{"compound": "Mg7Rh3 intermetallic", "space_group": "C2/m, No. 12", "method": "r2SCAN", "elastic constant C11 [GPa]": 126, "elastic constant C12 [GPa]": 63.3, "elastic constant C13 [GPa]": 43.4, "elastic constant C22 [GPa]": 132, "elastic constant C23 [GPa]": 38.2, "elastic constant C33 [GPa]": 129}
{"compound": "Ag2CrO4", "space_group": "Pnma", "method": "r2SCAN", "elastic constant C11 [GPa]": 82.1, "elastic constant C12 [GPa]": 55.0, "elastic constant C13 [GPa]": 55.5, "elastic constant C22 [GPa]": 115, "elastic constant C23 [GPa]": 53.7, "elastic constant C33 [GPa]": 75.2}
{"compound": "FeZrSbO6", "space_group": "P312, No. 149", "method": "r2SCAN+U", "elastic constant C11 [GPa]": 354, "elastic constant C12 [GPa]": 158, "elastic constant C13 [GPa]": 148, "elastic constant C33 [GPa]": 263, "elastic constant C44 [GPa]": 134, "elastic constant C15 [GPa]": -18.8}
{"compound": "C7H6N4Zn", "space_group": "C2/c, No. 15", "method": "r2SCAN+rVV10", "elastic constant C11 [GPa]": 53.7, "elastic constant C12 [GPa]": 24.3, "elastic constant C13 [GPa]": 20.0, "elastic constant C22 [GPa]": 21.9, "elastic constant C23 [GPa]": 11.5, "elastic constant C33 [GPa]": 21.2}